Within vdW-DF3-opt1, WSnS₂Se₂ (space group No. 164) is found to have a DOS near E_F (about ±0.2 eV) of 0.269 states/eV per atom.